PBEsol run on MgCu2SiS2Se2 (C2, monoclinic) (remark: doubtful) finished: static permittivity = 9.9
PBEsol run on CsNa2P (Fm-3m) (remark: doubtful) finished: static permittivity = 37.9
r²SCAN run on double perovskite Ba2MgUO6, (111) in-plane biaxial strain of +3%, no out-of-plane cell relaxation finished: static permittivity = 25.9
PBEsol run on Cs2YScSe4 (P-3m1) finished: static permittivity = 14.5
PBEsol run on RbReO4 (I41/a, tetragonal) finished: static permittivity = 5.3
PBEsol run on UBi2O6 (P-3m1), +1.5% biaxial strain in the (0001) plane, other dimensions held finished: static permittivity = 50.3
PBEsol run on KHSe (Cc, monoclinic) finished: static permittivity = 4.9
r²SCAN run on α-Y2Si2O7 (P-1), +1% uniaxial strain along [001] finished: static permittivity = 13.3
PBEsol run on Mg2SnS4 (I-42m) finished: static permittivity = 7.4
PBEsol run on Zn2ScPN4 (I-4, tetragonal) finished: static permittivity = 11.5
r2SCAN+D3(BJ) run on C12H16ZnN2S8 (C2/m, monoclinic) finished: static permittivity = 5.8
PBEsol run on Ag2ZnBr2I2 (P1) finished: static permittivity = 6.8
PBEsol+D3(BJ) run on α-UCdO4 finished: static permittivity = 22.6
PBEsol run on NaAgO2 (Pmmm, orthorhombic) (remark: doubtful) finished: static permittivity = 13.7
r²SCAN run on high-pressure UO3, +3.6% [100]/[010] shear strain finished: static permittivity = 24.2
PBEsol run on ordered Li0.5Na0.5BiS2 (P2/m, monoclinic) finished: static permittivity = 116.4